Within DD-PBE0 on HSE06 geometries, interstitial Ti in diamond cubic Si in Fd-3m (charge +2, spin 1, about C3v symmetry, nucleus: Si with 4 Si at 2.36 to 2.47 Å and 1 Ti at 2.74 Å, 2.74 Å from the atom with the most spin, mean of 3 alike) (remark: the isotropic part lacks core polarization) is found to have a ²⁹Si a$_{iso}$ of 4.10 MHz and a ²⁹Si anisotropic hyperfine parameter b (with A∥ = a + 2b) of -1.62 MHz.